S2O3Cl4 in P-1, No. 2 | r2SCAN+D4 | net magnetization: 0.00 Bohr magnetons per atom
Cs2NaGaAs2 in Ibam | HSEsol | net magnetization: 0.00 Bohr magnetons per atom
RuCrAs in P-62m, No. 189 | r²SCAN | ρ_calc: 8.56 g cm⁻³ | E_hull (compound itself excluded from the hull): 0 meV atom⁻¹ | crystal binding energy relative to isolated atoms: 4.49 eV/atom | total DOS at the Fermi energy: 0.44 per eV per atom
FeLa3O5 in Pmmm, No. 47 | r2SCAN+U | net magnetization: 0.00 Bohr magnetons per atom
V3BC in Cmcm, No. 63 | r²SCAN | net magnetization: 0.00 Bohr magnetons per atom
CeLi2O3 in C2/m, No. 12 | r²SCAN | ρ_calc: 4.70 g cm⁻³ | E_hull (compound itself excluded from the hull): 134 meV atom⁻¹ | crystal binding energy relative to isolated atoms: 5.32 eV/atom
Co3NiZnO8 in R-3m, No. 166 | r2SCAN+U | formation energy: -1.05 eV/atom
tetragonal TlS in I4/mcm, No. 140 | r2SCAN+rVV10 | B0: 34 GPa; vs experimental value: bulk modulus 29 GPa (TlSe type (TlS I), polycrystal, 298 K, high-pressure X-ray diffraction)
NiCs2I4 in I4/mmm, No. 139 | r2SCAN+rVV10 | maximum on-site magnetic moment: 1.36 μ_B | saturation magnetization: 0.00 T | lowest energy among non-FM spin configurations, referenced to FM: -209.2 meV per magnetic atom
Co4LuB4 in P42/nmc, No. 137 | r²SCAN | B0: 241 GPa
Rh3P in Cmcm, No. 63 | r²SCAN | ρ_calc: 10.09 g cm⁻³ | E_hull (compound itself excluded from the hull): 98 meV atom⁻¹ | crystal binding energy relative to isolated atoms: 5.46 eV/atom | total DOS at the Fermi energy: 0.72 per eV per atom
PtDyGe in Pnma, No. 62 | PBE (remark: 4f moments left out) | net magnetization: 0.00 Bohr magnetons per atom